Computed values

YbNi4Cd (F-43m, no. 216)
functional: r2SCAN
remark: doubtful
spin polarisation in the vicinity of the Fermi level: -56.63 %